First-principles data

L12-ordered Au3Cu, uniaxial [111] strain of -1.5% / r2SCAN (remark: without LO-TO splitting) / highest optical phonon frequency at Γ 160 1/cm
rhombohedral CdInPSe (#160), uniaxial [0001] strain of -3% / HSE06 / calculated min. direct gap 1.254 eV
triclinic BeZnI3Br (#1) / HSE06+D3(BJ) / calculated band-gap energy 4.30 eV
cubic NbSi (#225) / LDA / DOS near EF (about ±0.2 eV) 0.718 states/eV per atom / average Fermi velocity 5.215 10⁵ m/s
BaSnF6 (Fm-3m), +1.6% biaxial strain in the (001) plane, other dimensions held / r2SCAN / lowest ω_opt(Γ) (< 0 if imaginary) 38.05 1/cm / average high-frequency dielectric constant 1.772 / isotropically averaged refractive index n(λ → ∞) 1.331 / birefringence n∥ − n⊥ relative to the optic axis 0.003
Ti3Zn2CuGa6 (C2/m) / HSE06 / calculated band-gap energy 0.00 eV
chalcopyrite copper aluminum disulfide (#122) / HSE06 / calculated band-gap energy 3.16 eV [experiment: band gap = 3.5 eV (chalcopyrite, 298 K)]
tetragonal Ta2CuAl5 (#123) / PET-OMAD-S (machine-learned potential) (remark: without LO-TO splitting) / highest optical phonon frequency at Γ 346 1/cm
orthorhombic La2YNi2 (#65) / HSE06 / volume 25.2 Å^3/atom
tetragonal Ti2Ge (#129) / vdW-DF2 / volume 17.4 Å^3/atom
cubic TaNb3C4 (#221) / WC / DOS near EF (about ±0.2 eV) 0.363 states/eV per atom
monoclinic HfAu2CuZn2 (#12) / PBEsol / calculated band-gap energy 0.00 eV